We ran r²SCAN on TlBa2LaF8 (space group I-4m2) and found that its formation energy is -3.89 eV per atom.

We ran r²SCAN on Sn8MgSr2 (space group No. 123) and found that its states at the Fermi level is 0.55 per eV per atom.

When In8FeSc2 (space group No. 123) is calculated with r²SCAN, the elastic constant (C11) is 113 GPa, the elastic constant (C12) is 35.7 GPa, the elastic constant (C13) is 46.9 GPa, the elastic constant (C33) is 112 GPa, the elastic constant (C44) is 25.0 GPa and the elastic constant (C66) is 31.8 GPa.

We ran r²SCAN + SOC on BeBaCl4 (space group No. 11) and found that its valence spin splitting is 0.00 meV, its valence spin splitting coefficient α is 0.00 eV Å, its conduction spin splitting is 0.00 meV and its conduction spin splitting coefficient α is 0.00 eV Å.

When GaZnScY (space group No. 216) is calculated with r²SCAN, the interband ε2 (3 eV) is 18 and the interband ε2 (5 eV) is 8.8.

We ran r²SCAN + SOC on CuLaBaTe2S (space group No. 63) and found that its r2SCAN gap with the coupling is 0.87 eV.

We ran r²SCAN + SOC on RhZnNa2F7 (space group No. 74) and found that its valence spin splitting is 0.00 meV, its valence spin splitting coefficient α is 0.00 eV Å, its conduction spin splitting is 0.00 meV and its conduction spin splitting coefficient α is 0.00 eV Å.

When Pd3Se8 (space group No. 148) is calculated with r²SCAN, the plasma frequency is 2.85 eV, the rms Fermi velocity is 3.34 ×10⁵ m/s, the resistivity times mean free path is 23.4 ×10⁻¹⁶ Ω m², the lowest plasma frequency is 2.76 eV, the highest plasma frequency is 2.89 eV and the resistivity times mean free path along best axis is 22.7 ×10⁻¹⁶ Ω m².

We ran r²SCAN on Mg23Ce6C (space group No. 225) and found that its magnetisation is 0.11 T and its spin polarisation at Fermi level is -11 %.

We ran r²SCAN on α-HC(NH2)2SnI3 (space group Amm2) and found that its electrons per atom (filled shells, N 2p) is 3.7, its band centre from the valence band top (filled shells, N 2p) is -7.85 eV, its electrons per atom (filled shells, H 1s) is 0.4, its band centre from the valence band top (filled shells, H 1s) is -9.16 eV, its electrons per atom (filled shells, I 5p) is 5.4 and its band centre from the valence band top (filled shells, I 5p) is -2.40 eV.

We ran r²SCAN on Au6Y2Ca (space group No. 191) and found that its interband ε2 (3 eV) is 5.9 and its interband ε2 (5 eV) is 5.8.

When Os2LaSi2 (space group No. 139) is calculated with r²SCAN, the absorption of a small sphere in water (400 to 700 nm) is 14 μm²/μm³ and the absorption of a small sphere in water (700 to 1350 nm) is 9.3 μm²/μm³.